Calculated properties

According to PET-MAD-S 1.6 (machine-learned potential), GaAl6BN8 [F-43m] (at 1.5 GPa) has a mean atomic volume of 9.9 Å3/atom.
According to r2SCAN meta-GGA, MnHfN2 [P3m1] (remark: doubtful: a missing or small moment may come from starting with too little spin, or none) has a calculated Eg of 0.00 eV.
According to DFT (PBEsol), CaZnSn [No. 194] (using the BaZnSn cell parameters) (remark: doubtful) has a phonon resistivity ρph perpendicular to c at room temperature of 182.9 micro-ohm cm, a phonon-limited resistivity along the c axis at room temperature of 301.5 micro-ohm cm, a λe-ph of 0.779 and an electron mean free path at room temperature of 2.676 nm.
According to HSE06 hybrid DFT, GaAl3As3Sb [No. 156] ((0001) in-plane biaxial strain of +1.2%) has a calculated lowest direct bandgap of 0.811 eV, a strain energy of 3.353 meV per atom and an average in-plane stress (σxx + σyy)/2 (tensile > 0) of 1.793 GPa.
At the DFT (PBEsol) level, defect chalcopyrite cadmium gallium selenide shows a calculated lowest direct bandgap of 1.366 eV. In the lab, it shows a smallest direct gap of 2.43 eV (direct, optical absorption).
According to PET-OMat-S (machine-learned potential), Cu2CdSiS4 [Pc] (on the lattice of Cu2ZnSiS4) has a lowest optical-branch frequency at the BZ center (negative for an imaginary mode) of 47.28 cm⁻¹.
According to rVV10, Zn3Ga3Te2SeI3 [No. 157] (using the Hg3Ga3Te2SeI3 cell parameters) has a lowest optical-branch frequency at the BZ center (negative for an imaginary mode) of 41.03 cm⁻¹.
According to r2SCAN+D3(BJ), Mg2AuGaSe4 [No. 121] (under 8 GPa pressure) has a mean atomic volume of 22.4 Å3/atom.
According to DFT (PBEsol), MgCdGa4O8 [No. 216] has a calculated lowest direct bandgap of 2.323 eV.
At the r2SCAN meta-GGA level, Au2CuSn [No. 123] shows a mass density of 13.71 g/cc, an average nearest-neighbour interatomic distance of 2.900 angstrom, a cell parameter a of 4.150 angstrom, a cell parameter along the c axis of 4.051 angstrom and a ⟨d⟩ from the Au site to its 12 NNs of 2.911 angstrom.
According to DFT (PBEsol), Ge2SiN4 [No. 160] has a mean atomic volume of 9.4 Å3/atom.
According to HSE06 hybrid DFT, Ti4TaV3C4 [No. 160] has an E_form of -0.64 eV per atom.
According to PET-OMat-S (machine-learned potential), Mg2HgZnS4 [No. 156] has a mean atomic volume of 23.3 Å3/atom.
At the r2SCAN+D3(BJ) level, ZrTiS4Br4 [No. 5] (remark: doubtful) shows a CBM effective mass of 2.99 m₀.
At the r2SCAN meta-GGA level, RbNaAu4P2 [I-4] shows a harmonic mean of the directional hole effective masses of 0.329 m₀.
According to HSE06 hybrid DFT, TiCu4ZnAl2 [No. 123] has an E_form of -0.21 eV per atom.